transition-state theory with Eckart tunneling on CCSD(T)//ωB97X-D3(BJ) run on gas-phase protolysis MoOF4 + HN(CH3)2 → MoO(N(CH3)2)F3 + HF (remark: the same calculation in ωB97M-V missed its lab check on rates; its basis overbinds saddles with such heavy atoms, so the barrier is probably too low) finished: log10 of the high-pressure-limit rate constant (cm³ molecule⁻¹ s⁻¹) at 100 °C = -16.4, log10 of the high-pressure-limit rate constant (cm³ molecule⁻¹ s⁻¹) at 200 °C = -15.9, log10 of the high-pressure-limit rate constant (cm³ molecule⁻¹ s⁻¹) at 300 °C = -15.6, log10 of the high-pressure-limit rate constant (cm³ molecule⁻¹ s⁻¹) at 400 °C = -15.3
transition-state theory with Eckart tunneling on ωB97M-V//ωB97X-D3(BJ) run on gas-phase reaction Ru(C2H5)Cp(CO) + SiH3NHSiH3 → RuH(N(SiH3)2)(C2H5)Cp(CO), second reactant: a molecular model of an imide bridge; surface modeled: silicon nitride (remark: not checked against measurements) finished: log10 of the high-pressure-limit rate constant (cm³ molecule⁻¹ s⁻¹) at 100 °C = -26.2, log10 of the high-pressure-limit rate constant (cm³ molecule⁻¹ s⁻¹) at 200 °C = -24.1, log10 of the high-pressure-limit rate constant (cm³ molecule⁻¹ s⁻¹) at 300 °C = -22.7, log10 of the high-pressure-limit rate constant (cm³ molecule⁻¹ s⁻¹) at 400 °C = -21.6
transition-state theory with Eckart tunneling on PBE0-D3(BJ)//ωB97X-D3(BJ) run on formation of SiHCl₂SiHF₂ from SiH₂Cl₂ and SiF₂ via gas-phase insertion (remark: the same calculation in ωB97M-V missed its lab check on rates; may be far slower at low pressure) finished: log10 of the high-pressure-limit rate constant (cm³ molecule⁻¹ s⁻¹) at 100 °C = -26.7, log10 of the high-pressure-limit rate constant (cm³ molecule⁻¹ s⁻¹) at 200 °C = -24.1, log10 of the high-pressure-limit rate constant (cm³ molecule⁻¹ s⁻¹) at 300 °C = -22.3, log10 of the high-pressure-limit rate constant (cm³ molecule⁻¹ s⁻¹) at 400 °C = -21.1
transition-state theory with Eckart tunneling on ωB97M-V//ωB97X-D3(BJ) run on gas-phase silylation reaction Ti(CH₃)Cl₃ + SiH₄ → Ti(SiH₃)(CH₃)Cl₂ + HCl (remark: not checked against measurements) finished: log10 of the high-pressure-limit rate constant (cm³ molecule⁻¹ s⁻¹) at 100 °C = -40.1, log10 of the high-pressure-limit rate constant (cm³ molecule⁻¹ s⁻¹) at 200 °C = -34.4, log10 of the high-pressure-limit rate constant (cm³ molecule⁻¹ s⁻¹) at 300 °C = -30.6, log10 of the high-pressure-limit rate constant (cm³ molecule⁻¹ s⁻¹) at 400 °C = -27.9
transition-state theory with Eckart tunneling on r2SCAN-D4//ωB97X-D3(BJ) run on the gas-phase protolysis MoF6 + (CH3)2NNH2 → Mo(CH3N(CH3)NH)F5 + HF (remark: the same calculation in ωB97M-V missed its lab check on rates) finished: log10 of the high-pressure-limit rate constant (cm³ molecule⁻¹ s⁻¹) at 100 °C = -18.6, log10 of the high-pressure-limit rate constant (cm³ molecule⁻¹ s⁻¹) at 200 °C = -18.0, log10 of the high-pressure-limit rate constant (cm³ molecule⁻¹ s⁻¹) at 300 °C = -17.5, log10 of the high-pressure-limit rate constant (cm³ molecule⁻¹ s⁻¹) at 400 °C = -17.2
transition-state theory with Eckart tunneling on PW6B95-D3(BJ)//ωB97X-D3(BJ) run on exchange reaction WF₆(g) + TiCl₄(g) → WClF₅(g) + TiCl₃F(g) (remark: not checked against measurements) finished: log10 of the high-pressure-limit rate constant (cm³ molecule⁻¹ s⁻¹) at 100 °C = -22.6, log10 of the high-pressure-limit rate constant (cm³ molecule⁻¹ s⁻¹) at 200 °C = -21.0, log10 of the high-pressure-limit rate constant (cm³ molecule⁻¹ s⁻¹) at 300 °C = -19.9, log10 of the high-pressure-limit rate constant (cm³ molecule⁻¹ s⁻¹) at 400 °C = -19.1
transition-state theory with Eckart tunneling on r2SCAN-D4//ωB97X-D3(BJ) (ωB97X-V for some structures) run on gas-phase reaction MoOCl4 + Si(OH)2(OSiH3)2 → Mo(OSi(OH)(OSiH3)2)(OH)Cl4, second reactant: a molecular model of a geminal silanol; surface modeled: silica (remark: not checked against measurements) finished: log10 of the high-pressure-limit rate constant (cm³ molecule⁻¹ s⁻¹) at 100 °C = -25.7, log10 of the high-pressure-limit rate constant (cm³ molecule⁻¹ s⁻¹) at 200 °C = -23.8, log10 of the high-pressure-limit rate constant (cm³ molecule⁻¹ s⁻¹) at 300 °C = -22.5, log10 of the high-pressure-limit rate constant (cm³ molecule⁻¹ s⁻¹) at 400 °C = -21.6
transition-state theory with Eckart tunneling on PW6B95-D3(BJ)//ωB97X-D3(BJ) run on exchange reaction Zn(CH₃)₂(g) + SiH₂Cl₂(g) → Zn(CH₃)Cl(g) + SiH₂ClCH₃(g) (remark: not checked against measurements) finished: log10 of the high-pressure-limit rate constant (cm³ molecule⁻¹ s⁻¹) at 100 °C = -26.9, log10 of the high-pressure-limit rate constant (cm³ molecule⁻¹ s⁻¹) at 200 °C = -24.2, log10 of the high-pressure-limit rate constant (cm³ molecule⁻¹ s⁻¹) at 300 °C = -22.4, log10 of the high-pressure-limit rate constant (cm³ molecule⁻¹ s⁻¹) at 400 °C = -21.2
transition-state theory with Eckart tunneling on ωB97M-V//ωB97X-D3(BJ) run on the gas-phase protolysis Ir(MeCp)(chd) + HCOOH → Ir(HCOO)(chd) + MeCpH, MeCpH: 1-methylcyclopentadiene, chd: 1,3-cyclohexadiene (remark: this method missed its lab check on rates) finished: log10 of the high-pressure-limit rate constant (cm³ molecule⁻¹ s⁻¹) at 100 °C = -34.6, log10 of the high-pressure-limit rate constant (cm³ molecule⁻¹ s⁻¹) at 200 °C = -30.6, log10 of the high-pressure-limit rate constant (cm³ molecule⁻¹ s⁻¹) at 300 °C = -27.9, log10 of the high-pressure-limit rate constant (cm³ molecule⁻¹ s⁻¹) at 400 °C = -26.0
transition-state theory with Eckart tunneling on PW6B95-D3(BJ)//ωB97X-D3(BJ) run on exchange reaction RhCl(CO)₂(g) + AlH₃(g) → RhH(CO)₂(g) + AlH₂Cl(g) (remark: not checked against measurements; in ωB97M-V at 300 °C it's limited by collisions, so only an upper bound; overstated, as the saddle lies below the reactants; the pair may be trapped as a complex) finished: log10 of the high-pressure-limit rate constant (cm³ molecule⁻¹ s⁻¹) at 100 °C = -9.4, log10 of the high-pressure-limit rate constant (cm³ molecule⁻¹ s⁻¹) at 200 °C = -9.3, log10 of the high-pressure-limit rate constant (cm³ molecule⁻¹ s⁻¹) at 300 °C = -9.3, log10 of the high-pressure-limit rate constant (cm³ molecule⁻¹ s⁻¹) at 400 °C = -9.2
transition-state theory with Eckart tunneling on CCSD(T)//ωB97X-D3(BJ) run on gas-phase protolysis SiH3N(CH3)2 + CH3OH → SiH2(N(CH3)2)(OCH3) + H2 (remark: the same calculation in ωB97M-V missed its lab check on rates) finished: log10 of the high-pressure-limit rate constant (cm³ molecule⁻¹ s⁻¹) at 100 °C = -31.0, log10 of the high-pressure-limit rate constant (cm³ molecule⁻¹ s⁻¹) at 200 °C = -27.7, log10 of the high-pressure-limit rate constant (cm³ molecule⁻¹ s⁻¹) at 300 °C = -25.5, log10 of the high-pressure-limit rate constant (cm³ molecule⁻¹ s⁻¹) at 400 °C = -23.9
transition-state theory with Eckart tunneling on ωB97M-V//ωB97X-D3(BJ) run on gas-phase silylation reaction TiF₄ + Si₂Cl₆ → Ti(SiCl₃)F₃ + SiCl₃F (remark: not checked against measurements; a far lower saddle may exist; another path may be far faster) finished: log10 of the high-pressure-limit rate constant (cm³ molecule⁻¹ s⁻¹) at 100 °C = -42.1, log10 of the high-pressure-limit rate constant (cm³ molecule⁻¹ s⁻¹) at 200 °C = -36.4, log10 of the high-pressure-limit rate constant (cm³ molecule⁻¹ s⁻¹) at 300 °C = -32.6, log10 of the high-pressure-limit rate constant (cm³ molecule⁻¹ s⁻¹) at 400 °C = -29.9
transition-state theory with Eckart tunneling on PW6B95-D3(BJ)//ωB97X-D3(BJ) run on gas-phase reaction Si(CH3)3(OCH3) + HOSiH2OSiH2OH → Si(CH3)3(OSiH2OSiH2OH) + CH3OH, second reactant: a molecular model of a pair of neighbouring silanols; surface modeled: silica (remark: not checked against measurements; a proton relay through the neighboring OH wasn't searched, and can be far lower) finished: log10 of the high-pressure-limit rate constant (cm³ molecule⁻¹ s⁻¹) at 100 °C = -29.7, log10 of the high-pressure-limit rate constant (cm³ molecule⁻¹ s⁻¹) at 200 °C = -27.0, log10 of the high-pressure-limit rate constant (cm³ molecule⁻¹ s⁻¹) at 300 °C = -25.2, log10 of the high-pressure-limit rate constant (cm³ molecule⁻¹ s⁻¹) at 400 °C = -23.9
transition-state theory with Eckart tunneling on PBE0-D3(BJ)//ωB97X-D3(BJ) run on the gas-phase ligand exchange MoO2Cl2 + SiH2I2 → MoO2ClI + SiH2ClI (remark: not checked against measurements) finished: log10 of the high-pressure-limit rate constant (cm³ molecule⁻¹ s⁻¹) at 100 °C = -27.4, log10 of the high-pressure-limit rate constant (cm³ molecule⁻¹ s⁻¹) at 200 °C = -24.8, log10 of the high-pressure-limit rate constant (cm³ molecule⁻¹ s⁻¹) at 300 °C = -23.2, log10 of the high-pressure-limit rate constant (cm³ molecule⁻¹ s⁻¹) at 400 °C = -22.0
transition-state theory with Eckart tunneling on PW6B95-D3(BJ)//ωB97X-D3(BJ) run on exchange reaction AlH(CH₃)₂(g) + Si₂H₆(g) → AlH₂(CH₃)(g) + CH₃SiH₂SiH₃(g) (remark: not checked against measurements) finished: log10 of the high-pressure-limit rate constant (cm³ molecule⁻¹ s⁻¹) at 100 °C = -26.4, log10 of the high-pressure-limit rate constant (cm³ molecule⁻¹ s⁻¹) at 200 °C = -24.0, log10 of the high-pressure-limit rate constant (cm³ molecule⁻¹ s⁻¹) at 300 °C = -22.3, log10 of the high-pressure-limit rate constant (cm³ molecule⁻¹ s⁻¹) at 400 °C = -21.2
transition-state theory with Eckart tunneling on CCSD(T)//ωB97X-D3(BJ) run on exchange reaction SiH₂Cl₂(g) + Zn(C₂H₅)₂(g) → SiHCl₂CH₂CH₃(g) + ZnH(C₂H₅)(g) (remark: not checked against measurements; its basis overbinds saddles with such heavy atoms, so the barrier is probably too low) finished: log10 of the high-pressure-limit rate constant (cm³ molecule⁻¹ s⁻¹) at 100 °C = -29.7, log10 of the high-pressure-limit rate constant (cm³ molecule⁻¹ s⁻¹) at 200 °C = -26.7, log10 of the high-pressure-limit rate constant (cm³ molecule⁻¹ s⁻¹) at 300 °C = -24.8, log10 of the high-pressure-limit rate constant (cm³ molecule⁻¹ s⁻¹) at 400 °C = -23.3